- CaZnO2 [R-3m]: HSE06 calculated smallest direct gap 4.73 eV, density ρ 4.93 g/cc, energy relative to competing phases 117 meV/atom
- rhombohedral aluminium carbide [No. 166]: HSEsol calculated smallest direct gap 2.86 eV, density ρ 3.02 g/cc, energy relative to competing phases -183 meV/atom; vs measured: density 2.99 g/cm³ (specific gravity)
- Gd$_{2}$O$_{5}$Zr [No. 62]: r2SCAN ΔH$_{f}$ -3.70 eV/atom
- YZn$_{12}$ [No. 139]: r2SCAN density ρ 7.39 g/cc, cohesive energy per atom 1.89 eV/atom, density of states at the Fermi level 0.178 per eV per atom